Computed values

DFT-PBEsol gives the (100) surface of CoNiCu (space group Imm2) (4.9 Å film) a magnetic moment of 0.83 μ_B/atom.

PET-OMat-S (machine-learned potential) gives Ga2Al3As5 (space group Cm) a polycrystalline shear modulus in the Voigt-Reuss-Hill approximation of 39.77 GPa, a VRH Young's modulus of 98.77 GPa, a Poisson's ratio (Voigt–Reuss–Hill average) of 0.242, a Vickers hardness (empirical model) of 6.006 GPa, an isotropic aggregate VP of 5.287 km/s and a S-wave velocity of the polycrystalline material of 3.086 km/s.

revPBE gives the (11-20) surface plane of Tl3AsSe3 (space group R3m) (t_film = 14.6 Å) an ionization energy of 4.38 eV.

DFT-r2SCAN predicts that WMo3N4 (space group P-3m1) has a density of states within about 0.4 eV of the Fermi energy of 0.362 states/eV per atom.